Simulation summary

1. Rb2HSeI (space group P21/m): GGA-PBEsol (remark: without LO-TO splitting) top zone-centre optical mode 2282 1/cm
2. Ga3As2Sb (space group No. 186), using the Al3As2Sb cell parameters: r²SCAN calculated VBM–CBM gap 0.00 eV
3. MgAu2SnSe3Te (space group No. 8): r2SCAN+SOC formation energy per atom -0.39 eV per atom
4. hexagonal YSi2, +1.6% [0001] uniaxial strain, lateral dimensions fixed: HSE calculated VBM–CBM gap 0.00 eV [observed: unstrained YSi2 (phase not stated): band gap 0 eV (metallic, no gap)]
5. LaYCuZn (space group No. 216): r²SCAN calculated VBM–CBM gap 0.00 eV
6. IrRhPt10 (space group C2/m), +3% biaxial strain in the (001) plane: GGA-PBEsol atomic volume 15.1 Å3/atom
7. Ba3As3P3N8O6 (space group No. 1): GGA-PBEsol (remark: doubtful: the cell isn't fully relaxed) directional harmonic mean hole mass ⟨1/m_h*⟩⁻¹ 1.831 m0, Voigt–Reuss–Hill shear modulus 43.40 GPa, Young's modulus (Voigt–Reuss–Hill average) 110.1 GPa, maximum phonon frequency at Γ (simulation cell) 1145 1/cm, ΔH_mix relative to Ba3P6N8O6 (P-3) and Ba3As6N8O6 (P-3) -0.335 meV per atom, ν_H 0.268
8. ScPO4 (space group No. 14): r²SCAN effective mass of electrons 1.48 m0